Calculated properties

Calculations on LiI (Fm-3m) with RPBE yield a zone-center TO phonon frequency of 79.3 cm-1. Experiment gives it a zone-centre TO phonon of 144 cm⁻¹ (NaCl structure).